Computed values

Formula	System	Method	Remark	Result
melt-quenched amorphous SiZrOxNy (Si:Zr = 95:5, O:N = 41:59)	-	r2SCAN+rVV10	a learned potential made the glass; this method failed its lab check; its conductivities tend to be low	κ_AF at 100 K 0.431 W/m-K; κ_AF at 150 K 0.674 W/m-K; κ_AF at 200 K 0.860 W/m-K; κ_AF at 250 K 1.00 W/m-K; κ_AF at 400 K 1.25 W/m-K; κ_AF at 500 K 1.34 W/m-K
melt-quenched amorphous Ge0.48Se0.52	-	r2SCAN+rVV10	a learned potential made the glass	ρ 4.746 g/cc; elastic modulus (E) 29.444 GPa; mean coordination number 2.957; mean bond length 2.491 Å; energy of formation from the elements -0.134 eV atom⁻¹
amorphous Si3N4	As on Si's site	hybrid DFT (HSE06)	this method missed its lab check in oxides; a learned potential made the glass; only 2 of 6 sites gave a value	1σ site-to-site variation in the vertical trap level above E_V, charge state change +1 to 0 0.25 eV
melt-quenched amorphous Ge0.44Si0.23Te0.2Se0.13	-	r2SCAN+rVV10	a learned potential made the glass	ρ 4.67 g/cc